Calculated properties

Crystal  Space group  Case  Functional  Remark  Work function Φ [eV]
HfTiPd4Al2  P-6m2  (11-20) surface, 4.2 Å film  hybrid DFT (HSE06)  -  4.50
Y₂ZrN₃  #164  (10-10)-oriented surface, 11.6 Å slab  DFT (PBEsol)  -  3.37
Zr₂S₃  #12  (010)-oriented surface, 21.4 Å slab  r2SCAN+SOC  -  4.10
Y₂Pd₂In  #127  (100)-oriented surface, 11.5 Å slab  r2SCAN+SOC  -  3.22
Au₃Ag₃In₂  #156  (11-20)-oriented surface, 4.4 Å slab  DFT (PBEsol)  -  4.60
YSc₂N  #166  (11-20)-oriented surface, 4.9 Å slab  DFT (r2SCAN)  -  3.12
Y3ScAg2  P4/mmm  (110) surface, 10.0 Å film  hybrid DFT (HSE06)  -  3.08
CrRh₂  #194  (10-10)-oriented surface, 9.2 Å slab  GAM  doubtful  4.39
UHg₂  #191  (11-20)-oriented surface, 12.7 Å slab  DFT (PBEsol)  -  4.10
La₃Y₂Au₃  #71  (001)-oriented surface, 10.9 Å slab  optPBE-vdW  -  3.06
ScTiGe₄  -  (010)-cut slab, around 9 Å in thickness, indices relative to the ordered structure's axes, outermost Sc exchanged for La  DFT (r2SCAN)  doubtful  3.75
CrTiZrN3  I4mm  (110) surface, 6.5 Å film  DFT (r2SCAN)  -  2.86
CoAl₂TeO₈  #65  (100)-oriented surface, 9.2 Å slab  DFT (PBEsol)  doubtful  7.30
Pd3CuGa2  P4/mmm  (110) surface, 6.6 Å film  TM  -  4.82
Ti₄Nb₃Pt₂  -  (10-10)-cut slab, around 8 Å in thickness, indices relative to the ordered structure's axes, outermost Pt exchanged for Pd  DFT (PBEsol)  -  3.89
MgFe₄Rh₅  #123  (110)-oriented surface, 4.2 Å slab  hybrid DFT (HSE06)  -  4.42